DFT results

Crystal; Space group; System; Functional; Remark; Result
hydroxylated monoclinic HfO₂(-111) surface (2.3 terminal OH/nm², 2.3 bridging OH/nm²); -; "C atom (in C12H30N4W; bonded to 3 H and C; 4.7 Å above the adsorbate-free surface's top heavy atom; one of 3 alike) of reacted W(NtBu)2(NMe2)2 (turned into C12H31N4OW (with OH from the slab, on Hf and O)), θ = 0.57 nm⁻²"; PBEsol ΔSCF on r2SCAN+rVV10 geometries; "its lab check passed, but had no case like this; other products may be lower"; core-level C 1s binding energy (from the vacuum level of the adsorbate-free surface, calibrated to one measured line) 290.06 eV
rock-salt PbSe; Fm-3m; As on Pb's site; r2SCAN+rVV10; -; Bader charge of the As atom (defect charge +1) 0.62 e